DFT results

## SrCa2Pd2 [P4/mbm, no. 127], Au replacing Pd, 1 of 12 replaced
HSEsol results
average DOS within approximately ±0.4 eV of the Fermi level: 0.362 states/eV per atom

## HfMn5O6 [P-6]
r2SCAN results
remark: not the ground state
average DOS within approximately ±0.4 eV of the Fermi level: 0.265 states/eV per atom
spin polarisation near the Fermi level: -89.57 %
maximum local spin moment: 4.397 Bohr magnetons
mixing enthalpy with respect to P-62m HfO and P-62m MnO: -116.3 meV/atom

## Ti4Ir3 [P-1, no. 2], neutral Ir vacancy (site 3 of 3), supercell of 28 atoms
HISS results
average DOS within approximately ±0.4 eV of the Fermi level: 0.403 states/eV per atom

## rock-salt hafnium carbide [Fm-3m, no. 225]
TM results
average DOS within approximately ±0.4 eV of the Fermi level: 0.139 states/eV per atom